DFT results

Compound	Space group	Method	Mean electron mass [electron masses]
GaVO3	Cmcm, no. 63	r²SCAN+U	2.00
Cd2OS	Pnma, no. 62	r²SCAN	0.14
MgHg2Te3	Cmc2_1, no. 36	r²SCAN+rVV10	0.09
Rb2PtClF3	Amm2, no. 38	r²SCAN	1.90
FeTiV4O12	C2, no. 5	r²SCAN+U	4.80
Li4PbPdO6	C2	r²SCAN	1.70
K2GaAlSe4	I-4, no. 82	r²SCAN+rVV10	0.31
Sr3SbCl3	Pm-3m, no. 221	r²SCAN+rVV10	0.53
seleninyl fluoride	P2_1, no. 4	r²SCAN+rVV10	3.70
C3H9ClOPdS	P21/c	r²SCAN+rVV10	9.10
C21H16ClNO	P-1, no. 2	r²SCAN+rVV10	7.10
Ni3O4	Cmmm	r²SCAN+U	0.88
K2Cd(TeO3)2	R-3m	r²SCAN	2.20
Tl2MnAuBr6	P1, no. 1	r²SCAN+U+rVV10	1.70
FrK2Sb	Fm-3m	r²SCAN+rVV10	0.15
tin tungstate	P2_1/c, no. 14	r²SCAN	3.10
Na2VSiO4(CO3)	P2_1/m, no. 11	r²SCAN+U	7.50
MnCrWO6	P-1, no. 2	r²SCAN+U	4.10
Ba3Ga(BO3)3	R-3, no. 148	r²SCAN	0.78
CH5N7O3	C2/c, no. 15	r²SCAN+rVV10	6.70
SrMgAsBr	R-3m	r²SCAN+rVV10	0.42
Cs3Rb3MgCl8	R-3m, no. 166	r²SCAN+rVV10	0.56
Sr2CuUS5	Cmc2_1, no. 36	r²SCAN	9.80
Y2Ag2US6	C2/m, no. 12	r²SCAN	3.10